Compound; Symmetry; System; Functional; Remark; Result
ZrNbO4; C2/m, #12; -; r2SCAN; -; formation energy -3.16 eV per atom
painite (CaAl9ZrO15(BO3)); -; for T = 600 K; r2SCAN; -; "lattice thermal conductivity within one 100 nm grain (a) 2.9 W/(m K); lattice thermal conductivity within one 100 nm grain (b) 2.9 W/(m K); lattice thermal conductivity within one 100 nm grain (c) 4.5 W/(m K)"
ZnMn(CO3)2; R-3, #148; -; r2SCAN+U; -; isochoric specific heat at 298 K 0.651 J/(g K)
tetragonal NbRu; -; -; r2SCAN; has imaginary modes; "most imaginary phonon frequency -158 cm-1; highest phonon frequency 239 cm-1"
SrNiF5; C2/c, #15; -; r2SCAN+U and HSE06; -; "strongest infrared line 639 cm-1; strongest infrared line's intensity 515 km/mol; total infrared intensity 1721 km/mol; highest polar longitudinal frequency 718 cm-1"
HfNF; P2_1/c, #14; -; r2SCAN; -; "rms displacement at 298 K (F, a) 0.082 Å; rms displacement at 298 K (F, b) 0.111 Å; rms displacement at 298 K (F, c) 0.116 Å"
PbFCl-type LaSF; -; -; r2SCAN; -; formation energy -3.46 eV per atom
Ag2CdSiTe2Se2; C2, #5; holes; HSE06 with spin–orbit coupling; -; "highest power factor over relaxation time (300 K) 15 ×10¹⁰ W/(m K² s); highest power factor over relaxation time (600 K) 37 ×10¹⁰ W/(m K² s); highest power factor over relaxation time (900 K) 52 ×10¹⁰ W/(m K² s)"